[GGA-PBEsol] monoclinic ScAl2B3N6 (Cm, no. 8), point defect O(N) (site 3 of 6), x_O = 16.7%: unit cell dimension a = 11.09 Å, length of lattice vector b = 2.804 Å, c-axis lattice parameter = 6.877 Å, doped-site bond distance d_avg, averaged over the 2 nearest neighbours = 1.622 Å, volumetric strain based on volume per atom = 1.213 %